MnCu3Fe6Al6 [C2], +1% biaxial strain in the (010) plane
functional: PBEsol
longest distance from Cu to its first shell of neighbours: 3.039 Å
strain normal to the (010) plane: -0.462 %